Computed values

Compound	Space group	System	Functional	Result
GaAl3As4	Cm	-	DFT (LDA)	cell volume per atom 22.4 A^3/atom
Co₂Fe₃	Fmmm, #69	(010) slab, 4.0 Å thin film	DFT (PBEsol)	average nearest-neighbour interatomic distance 2.359 angstrom; separation of the film's two opposite outermost atomic planes 2.033 angstrom; minimum interatomic distance 2.294 angstrom
Co₂SiO₄	I4₁/amd, #141	aluminum dopant on a silicon site, sublattice concentration 1/4	DFT (PBE)	cell length a 5.777 angstrom; unit cell dimension c 8.170 angstrom; average distance from the dopant site to its 4 nearest neighbors 1.788 angstrom; relative change in mean atomic volume 0.945 %
GaAl₂TiO₆	R3, #146	-	SevenNet-l3i5 (machine-learned potential)	formation energy per atom -2.61 eV per atom